First-principles data

IrNiSe4 (C2/m), S substituting for Se (next to 2 Ir and 1 Ni), 1 in 24 | rVV10 | substitution energy E_sub -0.25 eV
NiFe₁₅ (No. 221), neutral Fe monovacancy (VFe) (site 1 of 4), Ni-rich environment, 32 atoms per supercell | PET-OMat-S (machine-learned potential) | energy of formation 2.03 eV